DFT results

[LDA] rhombohedral InAlPSb (space group R3m), same cell size and shape as InAlAsSb: theoretical E_g = 0.00 eV